Compound, Space group, System, Functional, Remark, Valence band maximum below the vacuum level [eV]
H3CdSI3, "P1, No. 1", "isolated sheet, 4 ML", r²SCAN+rVV10, doubtful, 4.7
ZnSiO3, "Pnma, No. 62", "(0 0 1) slab, t_film = 9.6 Å", r²SCAN+rVV10, -, 7.1
Fr2NaInF6, "Fm-3m, No. 225", "(1 1 0) slab, t_film = 12.7 Å", SCAN+rVV10, -, 7.8
ordered PtS0.5Se1.5, -, "point defect Pt_Se^0 (site 1 of 2) in a sheet, 24-site supercell", DFT-r2SCAN, doubtful, 6.1
Na4HgP2, R-3m, "(11-20) surface, 12.4 Å film", DFT-PBEsol, -, 3.5
Hf4ZrS8Te2, -, isolated sheet, DFT-r2SCAN, -, 5.3
alpha-Ga2O3, -, "(11-20) slab, t_film = 10.0 Å", DFT-HSE06, -, 8.2
GaAlSeS, "P-3m1, No. 164", "isolated sheet, 2 ML", DFT (LDA), -, 6.3
LiCaGaF6, "P312, No. 149", "(11-20) slab, t_film = 5.1 Å", PBEsol+D3(BJ), -, 8.4
RbZnP, P-6m2, "(11-20) surface, 12.2 Å film", SG4, -, 3.2
tetragonal CsAgCl2, -, "(1 0 0) slab, t_film = 9.9 Å", WC, -, 5.4
CdZn4S2Se3, "R3m, No. 160", "(11-20) slab, t_film = 4.0 Å", DFT (LDA), -, 6.0
RbLaS2, "R-3m, No. 166", "(11-20) slab, t_film = 6.4 Å", SCAN+rVV10, -, 4.2
RbCdGeAs2, "P-1, No. 2", "(1 1 0) slab, t_film = 12.5 Å", DFT (LDA), -, 3.9
BaGaAlTe4, "P4/nbm, No. 125", "(1 0 0) slab, t_film = 16.8 Å", rev-vdW-DF2, -, 5.6
BaCuBSe3, "C2/m, No. 12", "(0 0 1) slab, t_film = 7.1 Å", DFT-PBEsol, -, 4.3